DFT results

Task: estimate the HSE06//r²SCAN+rVV10 result for the reaction HF(g) → HF(surface, split or whole) on SrO-terminated tetragonal SrTiO3 (001), originally clean, after adsorbing 9.9 HF per square nanometre (1.21 nm² cell) (remark: not checked against measurements; a rebuilt layer, which a real surface needn't reach).
Answer: average ΔE of reaction over the coverage range from zero to the present coverage -1.59 eV and incremental reaction energy, averaged from 7.4 per nm² up to this coverage -1.20 eV

Task: estimate the rev-vdW-DF2//r²SCAN+rVV10 result for the reaction S(g) → S(surface) on initially clean W(110) after adsorption of 4.7 S atoms per nm² (0.85 nm² cell) (remark: r2SCAN+rVV10 missed its lab check).
Answer: average ΔE of reaction over the coverage range from zero to the present coverage -6.29 eV

Task: estimate the r²SCAN+rVV10 result for the reaction H(surface) + HI(g) → I(surface) + H2(g) on H-terminated 4H-SiC(000-1) (one H per top C) with 12.2 H per nm² replaced by I (0.98 nm² cell) (remark: this method missed its lab check on metals; a rebuilt layer, which a real surface needn't reach; on the hexagonally stacked one of this polytype's two terraces).
Answer: average ΔE of reaction over the coverage range from zero to the present coverage 1.74 eV and incremental reaction energy, averaged from 9.2 per nm² up to this coverage 1.88 eV

Task: estimate the rev-vdW-DF2//r²SCAN+rVV10 result for the reaction I(g) → I(surface) on InP(110) surface carrying 5.4 adsorbed iodine atoms per nm², with no adsorbates beforehand (1.47 nm² cell) (remark: r2SCAN+rVV10 missed its lab check on metals; a rebuilt layer, which a real surface needn't reach).
Answer: average ΔE of reaction over the coverage range from zero to the present coverage -2.39 eV

Q: What does HSE06//r²SCAN+rVV10 give for the reaction H(surface) + 1/2 Cl2(g) → Cl(surface) + 1/2 H2(g) on Ge(100) 2×1 with both atoms of every dimer bearing one H, and Cl in place of 3.1 H per nm² (1.28 nm² cell) (remark: r2SCAN+rVV10 missed its lab check on metals)?
A: The average ΔE of reaction over the coverage range from zero to the present coverage is -1.47 eV.

Task: estimate the rev-vdW-DF2//r²SCAN+rVV10 result for the reaction N(surface) + 3/2 Br2(g) → 3 Br(surface) + 1/2 N2(g) on initially bare GaN(10-10) after substitution of 3.0 N per nm², each by 3 Br (0.99 nm² cell) (remark: not checked against measurements; a rebuilt layer, which a real surface needn't reach).
Answer: average ΔE of reaction over the coverage range from zero to the present coverage -4.12 eV

Q: What does rev-vdW-DF2//r²SCAN+rVV10 give for the reaction HBr(g) → HBr(surface, split or whole) on initially adsorbate-free hexagonal La2O3(0001) bearing 1.7 adsorbed HBr per nm² (1.20 nm² cell) (remark: not checked against measurements)?
A: The average ΔE of reaction over the coverage range from zero to the present coverage is -1.91 eV and the incremental reaction energy, averaged from 0.8 per nm² up to this coverage is -2.04 eV.

Task: estimate the rev-vdW-DF2//r²SCAN+rVV10 result for the reaction 1/2 O2(g) → O(surface) on initially bare Pd(111), after adsorbing 5.1 O per nm² (0.79 nm² cell) (remark: r2SCAN+rVV10 missed its lab check; a rebuilt layer, which a real surface needn't reach; its electronic state is in doubt; r2SCAN+rVV10's magnetism here may be an artefact).
Answer: average ΔE of reaction over the coverage range from zero to the present coverage -1.29 eV and incremental reaction energy, averaged from 3.8 per nm² up to this coverage -0.94 eV

Q: What does rev-vdW-DF2//r²SCAN+rVV10 give for the reaction HF(g) → F(surface) + 1/2 H2(g) on Si(111)(2×2) + 5.2 F/nm², adsorbed on the bare adatom–rest-atom surface (1.53 nm² cell) (remark: r2SCAN+rVV10 missed its lab check on metals; a rebuilt layer, which a real surface needn't reach)?
A: The average ΔE of reaction over the coverage range from zero to the present coverage is -1.81 eV.

Task: estimate the rev-vdW-DF2//r²SCAN+rVV10 result for the reaction 1/2 S2(g) → S(surface) on initially clean Rh(100) after adsorption of 0.9 S atoms per nm² (1.15 nm² cell) (remark: r2SCAN+rVV10 missed its lab check).
Answer: average ΔE of reaction over the coverage range from zero to the present coverage -3.68 eV

Q: What does HSE06//r²SCAN+rVV10 give for the reaction O(surface) + F2(g) → 2 F(surface) + 1/2 O2(g) on fluorinated TiO2 anatase (101) carrying 5.2 atop and 5.2 bridging F per square nanometre, after each of 5.2 O per square nanometre was replaced by 2 F (1.16 nm² cell) (remark: not checked against measurements; a rebuilt layer, which a real surface needn't reach)?
A: The average ΔE of reaction over the coverage range from zero to the present coverage is -4.00 eV.